Computed values

At the MACE-MPA-0 (machine-learned potential) level, hexagonal AgCeCu2 (P63/mmc) (remark: without LO-TO splitting) shows a maximum zone-center phonon frequency (no LO-TO splitting) of 143 cm-1. According to GFN1-xTB (tight binding), orthorhombic Pb3Se2SnTe2 (Cmmm) (remark: without LO-TO splitting) has a maximum zone-center phonon frequency (no LO-TO splitting) of 177 cm-1. At the GGA-PBEsol level, monoclinic As3Ga2K2 (P21/c) (+2.25% uniaxial strain along [100]) (remark: without LO-TO splitting) shows a maximum zone-center phonon frequency (no LO-TO splitting) of 250 cm-1. According to r2SCAN+D3(BJ), monoclinic C8H4N2Se2 (P21/c) (at 1.5 GPa) (remark: without LO-TO splitting) has a maximum zone-center phonon frequency (no LO-TO splitting) of 3226 cm-1. According to MACE-MPA-0 (machine-learned potential), monoclinic FeGe2ScZr (C2/m) (remark: without LO-TO splitting) has a maximum zone-center phonon frequency (no LO-TO splitting) of 300 cm-1. According to r²SCAN, tetragonal Bi2SSr4 (I4/mmm) (remark: without LO-TO splitting) has a maximum zone-center phonon frequency (no LO-TO splitting) of 331 cm-1. According to GGA-PBEsol, tetragonal RhTl8U2 (P4/mmm) (remark: without LO-TO splitting) has a maximum zone-center phonon frequency (no LO-TO splitting) of 159 cm-1. According to GGA-PBEsol, monoclinic Al5As2P2Sb (C2) (remark: without LO-TO splitting) has a maximum zone-center phonon frequency (no LO-TO splitting) of 413 cm-1. According to PET-MAD-S 1.6 (machine-learned potential), monoclinic Cu7Hg3 (C2/m) (remark: without LO-TO splitting) has a maximum zone-center phonon frequency (no LO-TO splitting) of 192 cm-1. At the GGA-PBEsol level, orthorhombic BaGa5Ir2 (Immm) (remark: without LO-TO splitting) shows a maximum zone-center phonon frequency (no LO-TO splitting) of 326 cm-1. According to GGA-PBEsol, rhombohedral Al4NiSn2Y (R-3m) (remark: without LO-TO splitting) has a maximum zone-center phonon frequency (no LO-TO splitting) of 348 cm-1. At the LDA level, Pb5CdSe3S3 (P4/mmm) (remark: without LO-TO splitting) shows a maximum zone-center phonon frequency (no LO-TO splitting) of 198 cm-1. According to GGA-PBEsol, rhombohedral Au2La3 (R-3c) (remark: without LO-TO splitting) has a maximum zone-center phonon frequency (no LO-TO splitting) of 123 cm-1. At the GGA-PBEsol level, tetragonal Hf4InRu5 (P4/mmm) (remark: without LO-TO splitting) shows a maximum zone-center phonon frequency (no LO-TO splitting) of 226 cm-1. At the r²SCAN level, cubic Al3U (Pm-3m) (+2.25% uniaxial strain along [001]) (remark: not the ground state; doubtful; without LO-TO splitting) shows a maximum zone-center phonon frequency (no LO-TO splitting) of 268 cm-1. At the PET-MAD-S 1.6 (machine-learned potential) level, orthorhombic Cd4PbS5 (Imm2) (remark: without LO-TO splitting) shows a maximum zone-center phonon frequency (no LO-TO splitting) of 291 cm-1. At the MACE-MPA-0 (machine-learned potential) level, TiWNbC3 (P3m1) (remark: without LO-TO splitting) shows a maximum zone-center phonon frequency (no LO-TO splitting) of 635 cm-1. According to SevenNet-0 (machine-learned potential), orthorhombic Cr3PSi (Cmcm) (remark: without LO-TO splitting) has a maximum zone-center phonon frequency (no LO-TO splitting) of 442 cm-1. At the PET-OMat-S (machine-learned potential) level, a free-standing 2D crystal of MoS3SeW (-1% uniaxial strain in its plane, at right angles to a shortest lattice vector) (remark: without LO-TO splitting) shows a maximum zone-center phonon frequency (no LO-TO splitting) of 431 cm-1. At the PET-OMAD-S (machine-learned potential) level, trigonal Au4Cd3Sr (P3m1) (remark: without LO-TO splitting) shows a maximum zone-center phonon frequency (no LO-TO splitting) of 157 cm-1. According to GAM, trigonal IrKSe2 (P-3m1) (remark: without LO-TO splitting) has a maximum zone-center phonon frequency (no LO-TO splitting) of 193 cm-1. According to GGA-PBEsol, hexagonal Al2CuInO4 (P-6m2) (remark: without LO-TO splitting) has a maximum zone-center phonon frequency (no LO-TO splitting) of 784 cm-1. According to SevenNet-l3i5 (machine-learned potential), cubic Co2GeRe (Fm-3m) (remark: without LO-TO splitting) has a maximum zone-center phonon frequency (no LO-TO splitting) of 208 cm-1. According to PET-OMAD-S (machine-learned potential), Pt4AgPdSi2 (Cm) (remark: without LO-TO splitting) has a maximum zone-center phonon frequency (no LO-TO splitting) of 363 cm-1. At the r2SCAN+D3(BJ) level, triclinic C10H10Br2N2 (P-1) (at 1 GPa) (remark: without LO-TO splitting) shows a maximum zone-center phonon frequency (no LO-TO splitting) of 3232 cm-1. According to PET-MAD-S 1.6 (machine-learned potential), orthorhombic As4La5P (Immm) (remark: without LO-TO splitting) has a maximum zone-center phonon frequency (no LO-TO splitting) of 235 cm-1. According to r²SCAN, cubic TlY3 (Pm-3m) (+0.75% biaxial strain in the (111) plane) (remark: without LO-TO splitting) has a maximum zone-center phonon frequency (no LO-TO splitting) of 169 cm-1. According to SevenNet-l3i5 (machine-learned potential), trigonal CdCl6InTi (P312) (remark: without LO-TO splitting) has a maximum zone-center phonon frequency (no LO-TO splitting) of 248 cm-1. At the PET-OMat-S (machine-learned potential) level, orthorhombic Al3As3In2Sb2 (Imm2) (remark: without LO-TO splitting) shows a maximum zone-center phonon frequency (no LO-TO splitting) of 338 cm-1. According to SevenNet-l3i5 (machine-learned potential), orthorhombic RhSr2Zn (Amm2) (remark: without LO-TO splitting) has a maximum zone-center phonon frequency (no LO-TO splitting) of 206 cm-1. According to PET-OMAD-S (machine-learned potential), tetragonal HgPb2SSe2 (I4mm) (remark: without LO-TO splitting) has a maximum zone-center phonon frequency (no LO-TO splitting) of 173 cm-1. According to PET-OMat-S (machine-learned potential), tetragonal Fe2InMn (P4/mmm) (remark: without LO-TO splitting) has a maximum zone-center phonon frequency (no LO-TO splitting) of 262 cm-1.